First-principles data

compound, symmetry, method, bulk modulus B [GPa]
TiMnBN, Cmcm, r2SCAN meta-GGA, 257